Computed values

* initially clean α-MoO3(010) after 1:2 replacement of oxygen by fluorine (0.8 O nm⁻² replaced), reaction O(surface) + F2(g) → 2 F(surface) + 1/2 O2(g), cell area 1.29 nm²: RPBE//r2SCAN+rVV10 (remark: not checked against measurements; the slab may be too thin) mean reaction energy between zero coverage and this coverage -2.89 eV
* AlN(10-10), with one NH2 on each top Al and one H on each top N, after adsorbing 8.6 HF per nm², reaction HF(g) → HF(surface, split or whole), cell area 0.93 nm²: RPBE//r2SCAN+rVV10 (remark: not checked against measurements; a rebuilt layer, which a real surface needn't reach) mean reaction energy between zero coverage and this coverage -1.42 eV, interval-averaged reaction energy (coverage from 6.5/nm² to the current coverage) -1.74 eV